At the r²SCAN ΔSCF on r²SCAN+rVV10 geometries level, a C atom (in C5H10O2; bonded to 3 H and C; one of 3 alike) of reacted tBuCOOH (turned into C6H13O2 (with CH3 from the slab, on Si)) on a-SiO2 with 2.1 OSiMe3/nm² and 2.1 OH/nm² (coverage 0.69 × 10¹⁴ cm⁻²) (remark: not checked against measurements; one small patch, and a learned potential made the glass; the surface is metastable, as it has a lower form; other products may be lower) shows a core-level C 1s binding-energy shift (relative to C bonded to 3 H and C in gaseous tBuCOOH, a mean over 3 such atoms) of -1.28 eV, an initial-state part of the C 1s shift (relative to C bonded to 3 H and C in gaseous tBuCOOH, a mean over 3 such atoms) of -0.64 eV and a final-state (screening) part of the C 1s shift (relative to C bonded to 3 H and C in gaseous tBuCOOH, a mean over 3 such atoms) of -0.64 eV.

According to r²SCAN ΔSCF on r²SCAN+rVV10 geometries, a C atom (in C7H12HfNO; bonded to H, 2 C and Hf; one of 5 alike) of the adsorbed product of the step O-Hf(C5H5)(NMe2)2* + H2O → O-Hf(C5H5)(NMe2)(OH)* + HNMe2 (earlier: HfCp(NMe2)3 binds at O-H and loses NMe2 as HNMe2) on hydroxylated monoclinic HfO2(001), with 7.6 bridging OH per nm² (coverage 0.95 per nm²) (remark: not checked against measurements; the product may have lower forms) has a C 1s BE shift from gas-phase CpHf(NMe2)3 (reference atom: C bonded to H, 2 C and Hf) of 0.02 eV, an initial-state part of the C 1s shift (relative to C bonded to H, 2 C and Hf in gaseous HfCp(NMe2)3) of 0.89 eV and a C 1s CLS, final-state (screening) term, relative to C bonded to H, 2 C and Hf in gaseous HfCp(NMe2)3 of -0.87 eV.